Simulation summary

With rev-vdW-DF2//r²SCAN+rVV10, we obtain for bis(ethylbenzene)molybdenum adsorbed on a full inhibitor layer of 3-hexyne (bound by hexyne → C6H9* + ½ H2; 3.4 per nm²) on W (110), bare (1.48 nm² cell) (remark: not checked against measurements; a structure isn't fully relaxed) a molecular adsorption energy (negative if bound) of -0.76 eV.

Calculations on MoCl5 adsorbed on a full inhibitor layer of (dimethylamino)trimethylsilane (bound by SiMe3(NMe2) + H* → SiC3H9* + C2H7N; 2.7 per nm²), less one molecule per cell, on amorphous WO3 with 4.1 OH per nm² (a model of tungsten's native oxide) (1.46 nm² cell) with rev-vdW-DF2//r²SCAN+rVV10 (remark: not checked against measurements; one patch of a glass that a learned potential made) yield a molecular adsorption energy (negative if bound) of -0.71 eV.

Calculations on tricarbonyl(trimethylenemethane)ruthenium adsorbed on a full inhibitor layer of trimethoxy(propyl)silane (bound by Si(nPr)(OMe)3 → SiC6H15O3* + ½ H2; 1.9 per nm²) on Ru (0001), bare (1.57 nm² cell) with rev-vdW-DF2//r²SCAN+rVV10 (remark: not checked against measurements) yield a molecular adsorption energy (negative if bound) of -0.41 eV.

With optB88-vdW//r²SCAN+rVV10, we obtain for tricarbonyl(trimethylenemethane)ruthenium adsorbed on a full inhibitor layer of 1,3-dimethylimidazol-2-ylidene (bound by IMe → C5H7N2* + ½ H2; 3.4 per nm²) on Cu (111), bare (1.48 nm² cell) (remark: not checked against measurements) a molecular adsorption energy (negative if bound) of -0.61 eV.

Calculations on MoO2Cl2 adsorbed on a full inhibitor layer of butanethiol (bound by BuSH → C4H9S* + H*; 0.8 per nm²) on clean, unfunctionalized surface of amorphous HfO₂ (1.19 nm² cell) with r²SCAN+rVV10 (remark: not checked against measurements; one patch of a glass that a learned potential made) yield a molecular adsorption energy (negative if bound) of -2.51 eV.

With rev-vdW-DF2//r²SCAN+rVV10, we obtain for butylsilane adsorbed on amorphous Si₃N₄ surface with 4.3 NH₂ nm⁻² and 4.3 NH nm⁻² (1.16 nm² cell) (remark: not checked against measurements; one patch of a glass that a learned potential made; the slab has a lower form) a molecular adsorption energy (negative if bound) of -0.60 eV.

Calculations on MoO2Cl2 adsorbed on a full inhibitor layer of 3-hexyne (bound by hexyne + H* → C6H11*; 2.7 per nm²), less one molecule per cell, on amorphous TiO₂ with 4.1 OH/nm² (1.46 nm² cell) with r²SCAN+rVV10 (remark: not checked against measurements; includes a rearrangement of the surface; one patch of a glass that a learned potential made) yield a molecular adsorption energy (negative if bound) of -1.03 eV.

With HSE06-D3(BJ)//r²SCAN+rVV10, we obtain for tetrakis(dimethylamido)hafnium adsorbed on a full inhibitor layer of bis(dimethylamino)dimethylsilane (bound by SiMe2(NMe2)2 + H* → SiC4H12N* + C2H7N; 1.4 per nm²), less one molecule per cell, on OH-covered Cu₂O(100) (5.6 bridging OH per nm²), a model for native Cu oxide (1.43 nm² cell) (remark: not checked against measurements) a molecular adsorption energy (negative if bound) of -1.64 eV.

Calculations on MoO2Cl2 adsorbed on a full inhibitor layer of bis(dimethylamino)dimethylsilane (bound by SiMe2(NMe2)2 → SiC4H12N* + C2H6N*; 1.1 per nm²) on clean TiN(100) surface (1.78 nm² cell) with rev-vdW-DF2//r²SCAN+rVV10 (remark: not checked against measurements) yield a molecular adsorption energy (negative if bound) of -3.39 eV.

Calculations on MoO2Br2 adsorbed on a full inhibitor layer of aniline (bound by aniline + OH* → C6H6N* + H2O; 4.5 per nm²) on amorphous Al₂O₃ with 7.2 OH/nm² (1.11 nm² cell) with HSE06-D3(BJ)//r²SCAN+rVV10 (remark: not checked against measurements; one patch of a glass that a learned potential made; the slab has a lower form) yield a molecular adsorption energy (negative if bound) of -0.41 eV.

With RPBE//r²SCAN+rVV10, we obtain for methoxo(methyl)bis(methylcyclopentadienyl)hafnium adsorbed on Mo (110), bare (1.12 nm² cell) (remark: not checked against measurements; crowded by its periodic images; the adsorbed molecule has a nearly broken bond) a molecular adsorption energy (negative if bound) of 0.68 eV.

Calculations on dicarbonyl(methylcyclopentadienyl)(nitrosyl)molybdenum adsorbed on Si(100)-(2×1) with two H per dimer, one on each dimer atom (1.18 nm² cell) with r²SCAN+rVV10 (remark: not checked against measurements) yield a molecular adsorption energy (negative if bound) of -0.57 eV.

With optB88-vdW//r²SCAN+rVV10, we obtain for bis(ethylcyclopentadienyl)ruthenium adsorbed on a full inhibitor layer of acetylacetone (enol) (bound by Hacac + OH* → C5H7O2* + H2O; 3.1 per nm²) on amorphous Ta₂O₅ with 4.7 OH/nm² (1.27 nm² cell) (remark: not checked against measurements; crowded by its periodic images; one patch of a glass that a learned potential made; the slab has a lower form) a molecular adsorption energy (negative if bound) of -1.18 eV.

With HSE06-D3(BJ)//r²SCAN+rVV10, we obtain for (dimethylamino)trimethylsilane adsorbed on hydroxylated rutile SnO2(110), with 4.7 terminal OH and 4.7 bridging OH per nm² (1.29 nm² cell) (remark: not checked against measurements; a lower, reacted state exists; sensitive to the slab's thickness) a molecular adsorption energy (negative if bound) of -0.82 eV.

Calculations on (1-ethyl-1,4-cyclohexadiene)(ethylbenzene)ruthenium adsorbed on a full inhibitor layer of (dimethylamino)trimethylsilane (bound by SiMe3(NMe2) + H* → SiC3H9* + C2H7N; 2.8 per nm²) on amorphous SiO₂ with 4.1 OH/nm² (1.45 nm² cell) with optB88-vdW//r²SCAN+rVV10 (remark: not checked against measurements; crowded by its periodic images; one patch of a glass that a learned potential made; the slab has a lower form) yield a molecular adsorption energy (negative if bound) of -0.91 eV.

Calculations on tricarbonyl(trimethylenemethane)ruthenium adsorbed on a full inhibitor layer of 3-hexyne (bound by hexyne + H* → C6H11*; 2.7 per nm²), less one molecule per cell, on model native oxide of Mo: a-MoO₃, 4.1 OH nm⁻² (1.46 nm² cell) with rev-vdW-DF2//r²SCAN+rVV10 (remark: not checked against measurements; one patch of a glass that a learned potential made) yield a molecular adsorption energy (negative if bound) of -0.71 eV.